DFT results

Rb<sub>2</sub>LiBi (Cmcm, no. 63) by DFT-HSE06 (remark: doubtful) → hole mass (harmonic mean over directions) 2.132 m_e
RbCrS<sub>2</sub> (R3m, no. 160), (10-10)-plane biaxial strain: +2% by rVV10+U → largest spin moment on one atom 3.204 μB